Simulation summary

cubic In4PN3 in #215
functional: DFT (r2SCAN)
formation energy per atom: 0.0 eV per atom

Bi5Sb3Te12 in Pm
functional: DFT (r2SCAN)
formation energy per atom: -0.2 eV per atom

monoclinic Cs3FeO3 in #14
functional: PBE+U
formation energy per atom: -1.6 eV per atom

tetragonal ordered GaP0.8Sb0.2 in #82
functional: MACE-MPA-0 (machine-learned potential)
formation energy per atom: -0.4 eV per atom

cubic LiBaScTeO6 in #216
functional: SevenNet-l3i5 (machine-learned potential)
formation energy per atom: -1.9 eV per atom

trigonal Sn3SSeTe in #156
functional: MACE-MPA-0 (machine-learned potential)
formation energy per atom: -0.4 eV per atom

orthorhombic CoPt3Si8 in #65
functional: MACE-MPA-0 (machine-learned potential)
formation energy per atom: -0.4 eV per atom

orthorhombic ordered Si0.125Ge0.875 in #25
functional: DFT (PBEsol)
formation energy per atom: 0.0 eV per atom

tetragonal Zn3Sn5O8 in #99
functional: PBE+D3(BJ)
formation energy per atom: -1.2 eV per atom

MgMnCl4, sheet
functional: DFT (PBE)
formation energy per atom: -1.5 eV per atom

hexagonal Zr2CrN in #194
functional: MACE-MPA-0 (machine-learned potential)
formation energy per atom: -0.6 eV per atom

cubic perovskite BaGeO3 in Pm-3m, started as C2/m
functional: WC
formation energy per atom: -2.3 eV per atom

tetragonal LaIrSi3 in #107
functional: PET-MAD-S 1.6 (machine-learned potential)
formation energy per atom: -0.9 eV per atom

rhombohedral Ga2AsBi in #160
functional: r2SCAN+D3(BJ)
remark: doubtful: it includes the strain energy of another functional's geometry
formation energy per atom: -0.1 eV per atom

rhombohedral Zr4Ti2NbN7 in #166
functional: DFT (PBE)
formation energy per atom: -1.6 eV per atom

NbMoN2 in P3m1
functional: DFT (PBE)
remark: doubtful: it includes the strain energy of another functional's geometry
formation energy per atom: -0.7 eV per atom